First-principles data

crystal; space group; theory; shear modulus [GPa]; Young's modulus [GPa]
Ni₅Rh₄; I4/mmm, No. 139; r2SCAN; 107; 277
La₃Sn₄; Cmcm, No. 63; r2SCAN; 33; 83
Nb48BeSi15; P1; r2SCAN; 77; 204
ScGeTe3; P-31m; r²SCAN+rVV10; 17; 42
He₂Ba₂CuScO₄; P4/mmm, No. 123; r2SCAN; 34; 91
KBiS₂; R-3m, No. 166; r2SCAN; 26; 64
Ba₂Ir₃O₁₀; C2/m, No. 12; r2SCAN; 65; 166
V₂IrC; P6₃/mmc, No. 194; r2SCAN; 160; 405